Calculated properties

## missing O atom with N added, near the boundary of amorphous HfO$_2$ on amorphous Al$_2$O$_3$, in the amorphous Al$_2$O$_3$, 0.1 Å away from interface 1
TASK results
remark: one site in one model; shallow levels aren't counted; the defect moves or rebonds away from this site; includes a wider rearrangement of the stack; its depth differs with its charge
stable charge state at the VBM of amorphous HfO$_2$: 4 e
q at E$_F$ = E$_{CBM}$ of amorphous HfO$_2$: -1 e

## H_i point defect near the interface of a-HfO$_2$ on a-SiO$_2$, within amorphous SiO$_2$, 3.4 Å off interface 1, attached to 1 O in charge state q = +1, to 1 Si in charge state q = -1
r2SCAN results
remark: one site in one model; shallow levels aren't counted
stable charge state at the VBM of amorphous HfO$_2$: 1 e
q at E$_F$ = E$_{CBM}$ of amorphous HfO$_2$: -1 e